{"formula": "amorphous WO3 with 4.1 OH per nm² (a model of tungsten's native oxide), carrying the product of O-H* + Ru(cymene)(chd) → O-Ru(chd)(cymene·H)*", "case": "reaction Ru(chd)(cymene·H)* + H2 → RuH(chd)* + cymene·H2 (with further changes of bonds), 1.46 nm² cell", "xc": "rev-vdW-DF2//r2SCAN+rVV10", "remark": "not checked against measurements; one patch of a glass that a learned potential made; other bonds change too", "reaction energy (from the separated reactants to the adsorbed products) [eV]": -0.26, "reaction energy (from the separated reactants to the separated products) [eV]": 1.22, "desorption energy of the gaseous product [eV]": 1.48}